Within r2SCAN meta-GGA, Al in an interstitial position (Al_i) in 3C-SiC (remark: a lower state may be missing; the spin is unsure) is found to have a unpaired electrons (charge +3) of 0.0, a unpaired electrons (charge +2) of 1 and a local moment on the Al atom (charge +2, in its PAW sphere) of 0.01 μB. H transfer from adsorbed CH3OH to adsorbed acac, giving Hacac* + CH3O*, on Ir(211) (Hacac: acetylacetone (enol), acac: acetylacetonate) was studied in rev-vdW-DF2 (remark: not checked against measurements), where its reaction energy (each species adsorbed separately) equals -0.17 eV. Within HSE06 hybrid DFT, Sb on the Si site (SbSi) in quartz (SiO2) (P3_221, no. 154) (remark: this method missed its lab check on levels) is found to have a zero phonon line (hole capture at charge -1) of 3.96 eV, a relaxation energy (hole capture at charge -1) of 1.44 eV, a mean phonon energy (hole capture at charge -1) of 79 meV, an emission peak if radiative (hole capture at charge -1) of 2.52 eV and an emission width at 300 K (hole capture at charge -1) of 0.83 eV. Within r2SCAN+rVV10, Ga-doped tetragonal (P42/nmc) HfO2 with Ga on 18.8% of cation sites and compensating vacancies on 4.69% of O sites (stress-free, Hf26Ga6O61 SQS supercell, one configuration) (remark: not checked against measurements; the tetragonal cell is distorted, and is tetragonal only on average) is found to have a mean optical permittivity of 4.51. Within RPBE//r2SCAN+rVV10, the reaction Hf* + 4 F* + 2 HI(g) → Hf vacancy + HfF2I2(g) + 2 HF(g) at a top Hf atom (originally bonded to 5 F and 1 O) on amorphous HfO2 with 6.7 F per nm² (1.19 nm² cell) (remark: r2SCAN+rVV10 missed its lab check on which materials etch; one patch of a glass that a learned potential made; the surface is metastable, as it has a lower form) is found to have an overall reaction energy per atom removed of 2.23 eV. The reaction Ge2H6(g) → GeH3* + GeH3* (dissociative adsorption) at the two atoms of one dimer (bare Ge and bare Ge) on strained Si0.75Ge0.25(001)-(2×1):H, lattice-matched in plane to Si (−1.0%), with the reaction site excluded from the H coverage (cell cross-section 2.36 nm² parallel to the surface) was studied in HSE06-D3(BJ)//r2SCAN+rVV10 with a ωB97M-V cluster correction (remark: r2SCAN+rVV10 missed its lab check on barriers; one random arrangement of the alloy), where its activation barrier (from the adsorbed state) equals 1.13 eV, its transition-state energy (relative to the separated reactants) equals 0.50 eV and its overall barrier (largest rise from any state to a later one) equals 1.13 eV. Within LAK + Landauer transport, W at the coherent twin boundary of a Σ3 (111)[1-10] symmetric tilt bicrystal of fcc Cu (substituted for Cu, areal solute concentration 3.01 atoms/nm²) (remark: the same calculation in r2SCAN missed its lab check on pure metals' clean boundaries; the solute hardly binds there; the solute's site lies off the boundary plane; may not be converged) is found to have a specific resistance added to the clean boundary's of 0.969 fΩ m², a specific resistance of 0.994 fΩ m², a mean electron reflection probability of 52.6 % and a Landauer conductance per area of 0.5289 ×10¹⁵ S/m². An In atom (neighbours O at 2.08, 2.11, 2.13, 2.20 and 2.34 Å; H at 2.01 Å; nearest metal Zn at 3.12 Å; 2.01 Å from the defect) at an O vacancy holding two H (charge +1; as two H on metals; the missing O was bonded to 2 In, 1 Ga and 1 Zn; nearest metals In at 2.1 Å, In at 2.1 Å, Ga at 2.3 Å, Zn at 2.8 Å and Ga at 3.3 Å) in amorphous mixed oxide of indium, gallium and zinc in the atomic proportions 3:1:2 was studied in r2SCAN meta-GGA (remark: a learned potential made the glass; this method's Ga and In couplings were 30 to 70% too small in two measured radicals; the isotropic part lacks core polarization; this form is never the stable one in HSE06), where its isotropic ¹¹⁵In hyperfine coupling equals -49.8 MHz, its principal ¹¹⁵In hyperfine value (smallest in size) equals -48.0 MHz, its principal ¹¹⁵In hyperfine value (middle in size) equals -50.1 MHz and its principal ¹¹⁵In hyperfine value (largest in size) equals -51.3 MHz.